| compound | symmetry | method | strongest infrared line [cm-1] | strongest infrared line's intensity [km/mol] | total infrared intensity [km/mol] | highest polar longitudinal frequency [cm-1] |
|---|---|---|---|---|---|---|
| SrGa2Se2S2 | Cccm | r2SCAN+rVV10 and r2SCAN | 282 | 540 | 1860 | 373 |